First-principles data

Formula & Symmetry & System & Method & Remark & Substitution energy [eV] \\
\hline
calcium manganese ruthenium silicide CaMnRuSi$_{2}$ & I$\bar{4}$m2 & aluminum replacing silicon, 1 out of 10 & HSE06 & doubtful: it includes the strain energy of another functional's geometry & 1.0 \\
indium gallium zinc oxide InGaZnO$_{4}$ & R3m & sodium replacing indium, 1 out of 7 & r2SCAN & - & 4.4 \\